Calculated properties

rhombohedral nickel subselenide, (10-10) surface, 10.3 Å slab by DFT (r2SCAN) -> mean density of states in a window of roughly ±0.2 eV centred on EF 0.619 states/eV per atom
Co1 La1 Sr1 (Cmcm), (100) surface, 7.8 Å slab by hybrid DFT (HSE06) -> mean density of states in a window of roughly ±0.2 eV centred on EF 0.632 states/eV per atom, spin polarization near the Fermi level -6.91 %, largest local magnetic moment (spin contribution) 1.499 μB
Pt1 Si1 Y2 (Amm2), (010) surface, 9.9 Å slab by TASK -> mean density of states in a window of roughly ±0.2 eV centred on EF 0.652 states/eV per atom
MoSi2-type Au2Al, (100) surface, 11.7 Å slab by WC -> mean density of states in a window of roughly ±0.2 eV centred on EF 0.277 states/eV per atom